Calculated properties

DFT (r2SCAN) gives pyrochlore Ca₂Ir₂O₇ a width of clear window above plasmon of 0.09 eV, a plasmonic quality −ε1/ε2 at 633 nm of 0.53, a sunlight absorbed by an opaque piece of 51 % and a daylight through a 10 nm film of 87 %.
hybrid DFT (HSE06) predicts that Ag at an interstitial site in glassy HfSiO₄ (remark: this method missed its lab check; a learned potential made the glass; only 2 of 6 sites gave a value) has a standard deviation over sites of the vertical level above valence band (charge +1 to +2) of 0.16 eV.
r2SCAN with spin–orbit coupling gives FeSn₃Zr₅ [P6₃/mcm, hexagonal] a magnetic anisotropy constant of -0.098 MJ/m³ and a magnetic anisotropy energy of -0.12 meV per magnetic atom.
DFT (r2SCAN) predicts that Ir₂La₄Rh [C2/m, monoclinic] has a field gradient Vzz (Ir) of -23.6 ×10²¹ V/m², a field gradient's asymmetry (Ir) of 0.07, a quadrupole coupling size (Ir) of 465 MHz and a highest NQR line (Ir) of 233 MHz.
DFT (r2SCAN) predicts that CrGeOS [P1] has an electron density of states mass of 2.9 m_e, an effective density of conduction states at 300 K of 1.2e+20 per cm³, a distance to the next conduction band of its spin of 0.53 eV, a hole mass of 1.4 m_e, a hole density of states mass of 3.3 m_e and an effective density of valence states at 300 K of 1.5e+20 per cm³.
r2SCAN with spin–orbit coupling gives CrFeNi [I4mm, tetragonal] a magnetic anisotropy constant of -0.79 MJ/m³ and a magnetic anisotropy energy of -0.088 meV per magnetic atom.
r2SCAN shifted to the HSE06 gap predicts that La₃O₃P [C2/m, monoclinic] has a direct absorption at 589 nm of 3.9 per μm.
DFT (r2SCAN) predicts that C₂SbY₄ [Cmcm, orthorhombic] has a states at Fermi level with spin-orbit coupling of 0.07 per eV per atom.
HSE06 with spin–orbit coupling gives NbPd₂Sn₂Y [Pmn2₁, orthorhombic] a undoped Seebeck coefficient (b, 900 K) of 36 μV/K.
HSE06 with spin–orbit coupling gives AuPSr₂ [P2₁/m, monoclinic] a undoped conductivity over relaxation time (600 K) of 0.00012 ×10¹⁸ per Ω m s and a undoped conductivity over relaxation time (900 K) of 0.010 ×10¹⁸ per Ω m s.
r2SCAN with spin–orbit coupling gives Cu₃FePt₄ [P4/mmm, tetragonal] an orbital moments (spins along c, Fe) of 0.078 μB, an orbital moments (spins along c, Pt) of 0.036 μB, an orbital moments (spins along a, Fe) of 0.062 μB and an orbital moments (spins along a, Pt) of 0.048 μB.
r2SCAN+rVV10 predicts that CsHgI₃ [C2/m, monoclinic] has a quadrupole coupling size (Hg) of 151 MHz and a highest NQR line (Hg) of 84.4 MHz.